MgZrO3 (space group R-3) by r²SCAN → K_0 156 GPa
magnesium chromium oxide Mg2Cr2O7 (space group C2/m, monoclinic) by r2SCAN+U → K_0 126 GPa